Calculated properties

Ta₂CrB₆ [P6/mmm] by DFT-r2SCAN → states at Fermi level with spin-orbit coupling 0.20 per eV per atom, cohesive energy with spin-orbit coupling 6.78 eV/atom
Pd₉GaSb₂ [P4/mmm] by DFT-r2SCAN → states at Fermi level with spin-orbit coupling 0.36 per eV per atom
Hf₂TiAgN [P4/mmm] by DFT-r2SCAN → states at Fermi level with spin-orbit coupling 0.38 per eV per atom
IrS₄ [P2₁/c] by r²SCAN+rVV10 → states at Fermi level with spin-orbit coupling 0.46 per eV per atom, cohesive energy with spin-orbit coupling 4.09 eV/atom
MnPd₂Au₃ [Fddd] by DFT-r2SCAN → states at Fermi level with spin-orbit coupling 0.32 per eV per atom
Y₂Sc₂Sn₂N [I4/mmm] by DFT-r2SCAN → states at Fermi level with spin-orbit coupling 0.57 per eV per atom
Pt2CoAl [I4/mmm] by DFT-r2SCAN → states at Fermi level with spin-orbit coupling 0.25 per eV per atom, cohesive energy with spin-orbit coupling 5.28 eV/atom
Sr₂Rh₃IrAs₄ [P4̄m2] by DFT-r2SCAN → states at Fermi level with spin-orbit coupling 0.52 per eV per atom
La₄Pd₂Au₅ [P2/m] by DFT-r2SCAN → states at Fermi level with spin-orbit coupling 0.64 per eV per atom
Pt5B2 [C2/c] by DFT-r2SCAN → states at Fermi level with spin-orbit coupling 0.33 per eV per atom, cohesive energy with spin-orbit coupling 5.60 eV/atom
BaPt4Bi12 [Im-3] by r²SCAN+rVV10 → states at Fermi level with spin-orbit coupling 0.54 per eV per atom
ScFePt₂ [P4/mmm] by DFT-r2SCAN → states at Fermi level with spin-orbit coupling 0.36 per eV per atom, cohesive energy with spin-orbit coupling 5.55 eV/atom